DFT results

Compound & Symmetry & System & Functional & Remark & Result \\
\hline
Ba$_2$ZnO$_2$Cl$_2$ & C2/m, monoclinic & - & r2SCAN+D3(BJ)-ATM & without LO-TO splitting & highest zone-center phonon 715 cm-1 \\
YCuBC & P4/nmm, tetragonal & - & HSE06 hybrid DFT & without LO-TO splitting & highest zone-center phonon 1314 cm-1 \\
Cs2GaCl5 & I4mm & - & r2SCAN+D4 & - & lowest optical phonon at the zone centre (negative if imaginary) 39.35 cm⁻¹; mean electronic relative permittivity 2.525; long-wavelength refractive index (mean over directions) 1.589; birefringence (extraordinary less ordinary index) -0.035 \\
Ag$_3$VS$_3$Se & R3m, rhombohedral & - & LDA+U & - & volume 24.7 Å³/atom \\
BeCdZn$_2$Se$_4$ & R3m, rhombohedral & - & WC & - & computed band gap 0.91 eV \\
LGSe & P-4m2, tetragonal & - & GGA-PBEsol & - & electron effective mass 0.16 m_e \\
RbNaMgO$_2$ & C2/c, monoclinic & (001)-plane biaxial strain: +3% & HSE06 hybrid DFT & - & volume 16.6 Å³/atom \\
B2AsN & P-4m2 & +0.5% biaxial strain in the (001) plane & r2SCAN meta-GGA & - & energy relative to the unstrained cell 0.663 meV/atom; mean in-plane stress, positive in tension 2.216 GPa \\
GaB$_4$P$_4$Sb & I-4, tetragonal & - & HLE17 & - & hole mass (harmonic mean over directions) 0.385 m_e \\
HfZrTiSe$_6$ & P312, trigonal & - & DFT-LDA & - & formation energy -1.26 eV/atom \\
Zr2SSeTe2 & Imm2 & - & GGA-PBEsol & - & formation energy -0.99 eV/atom \\
V$_5$Cr & Cmmm, orthorhombic & - & GGA-PBEsol & - & elastic Debye temperature 316.5 K \\
Ta$_4$CoSi & I422, tetragonal & - & HSE06 hybrid DFT & - & volume 15.6 Å³/atom \\
Ca$_3$MgSe$_4$ & Imm2, orthorhombic & - & r2SCAN meta-GGA & - & density 3.183 g/cm³; mean distance to the nearest neighbour 2.785 Å; lattice constant a 4.843 Å; lattice constant b 11.60 Å; lattice constant c 8.554 Å; mean distance from Mg to its 4 nearest neighbours 2.758 Å \\
NiPdAg$_2$O$_4$ & P2/m, monoclinic & - & BEEF-vdW & without LO-TO splitting & highest zone-center phonon 574 cm-1 \\
GeSi$_5$N$_8$ & F-43m, cubic & ε_[111] = -1.6%, uniaxial & r2SCAN meta-GGA & without LO-TO splitting & highest zone-center phonon 1007 cm-1 \\
Ti$_2$Au$_2$Cu$_2$InAl & P-4m2, tetragonal & - & PET-OMat-S (machine-learned potential) & without LO-TO splitting & highest zone-center phonon 265 cm-1 \\
BaZrN2O8 & P-3m1 & - & HSE06 hybrid DFT & without LO-TO splitting & highest zone-center phonon 1141 cm-1 \\
CsKZrF$_6$ & P312, trigonal & - & r2SCAN meta-GGA & - & volume 23.2 Å³/atom \\
Ta$_3$VC$_4$ & Pm-3m, cubic & - & HISS & - & computed band gap 0.00 eV \\
BSi$_2$As & I-42d, tetragonal & (001)-plane biaxial strain: -1.5% & r2SCAN meta-GGA & without LO-TO splitting & highest zone-center phonon 776 cm-1 \\
ZnGa3Y4 & Imm2 & - & v2-sregTM & - & computed band gap 0.00 eV \\
BaCaAg$_2$Sn$_2$ & Imm2, orthorhombic & - & HSE06 hybrid DFT & - & bulk modulus 44 GPa \\
MgHf$_2$C & R3m, rhombohedral & - & r2SCAN meta-GGA & - & volume 18.2 Å³/atom \\